Calculations on Sr₂AgO₃ in Immm with r²SCAN yield a resistivity at 300 K of 37.2 μΩ cm.

Calculations on Pt2TiO6 in C2/m with r2SCAN+U yield a bulk modulus of 183 GPa.

Calculations on CsCo₂P₂ in I4/mmm with r²SCAN yield a volume of 19.8 Å³/atom.

Calculations on La3AgIn2Se8 in Cmc21 with r²SCAN yield a calculated band gap of 1.30 eV.

With HSE06, we obtain for HfSnO₄ in Cmmm (temperature: 300) a lattice thermal conductivity along c at 300 K by the Boltzmann equation in HSE06 of 47.86 W/(m K).

With anisotropic Eliashberg theory in r2SCAN, we obtain for CaNiBN in P4/nmm (spin-orbit: if heavy) a superconducting temperature by anisotropic Eliashberg theory in r2SCAN, with any correction for spin-orbit coupling of 0.7 K.

Calculations on LiBe2BO4 in I-42m with r²SCAN yield a density of 2.98 g/cm³ and an energy above competing phases of 35 meV/atom.

Calculations on TcRu₅B₁₂ in P-62m with PBEsol yield a bulk modulus of 320 GPa.

Calculations on Ta₄WPd₃Se in P4/nmm (gap: HSE06) with r2SCAN, with independent particles yield a thickness for an optical density of 3 at 193 nm of 42 nm, a film's refractive index n at 193 nm of 1.61 and a film's extinction coefficient k at 193 nm of 2.57.

With Boltzmann equation in r2SCAN, we obtain for Sm₃VO₇ in P2₁/c (temperature: 300) a mean lattice thermal conductivity in r2SCAN at 300 K of 2.67 W/(m K), a lattice thermal conductivity in its worst direction at 300 K by the Boltzmann equation in r2SCAN of 2.10 W/(m K), a ratio of the best direction's lattice thermal conductivity to the worst's at 300 K by the Boltzmann equation in r2SCAN of 1.57, a mean width of the phonons, as a share of their frequency, in r2SCAN at 300 K of 2.4 % and a share of the lattice thermal conductivity that is tunnelling between modes at 300 K by the Boltzmann equation in r2SCAN of 17.57 %.

Calculations on ordered CdSnSb₁.₅As₀.₅ in C2 with HSE06 with spin-orbit coupling where it matters, over all directions yield an electron effective mass of 0.03 m_e.

Calculations on NaSrCaGeN3 in C2/c with HSE06 yield a calculated least direct gap of 3.15 eV.